Calculated properties

Calculations on the initial uptake of bis(ethylcyclopentadienyl)ruthenium after the inhibitor diethyl sulfide (100 Pa; a full layer wherever it stays) on bare Cu(111) vs. methylated a-SiO2 as a SiOCH model (2.8 nm⁻² Si-CH3, 1.4 nm⁻² OH) (precursor gas at 10 Pa) with transition-state theory on r2SCAN+rVV10 (no better than guessing on published processes) (remark: this method missed its lab check on sticking probabilities; first steps on ideal surfaces, not a film's selectivity; one patch of a glass that a learned potential made; the slab may have a lower form; this approach missed its lab check on selectivity; uptake on Cu(111) is rough; uptake on SiOCH may be too high) yield a log10 of the ratio of the uptake rate on Cu(111) to that on SiOCH at 250 °C of 5.0 and a log10 of the ratio of the uptake rate on Cu(111) to that on SiOCH at 350 °C of 12.6.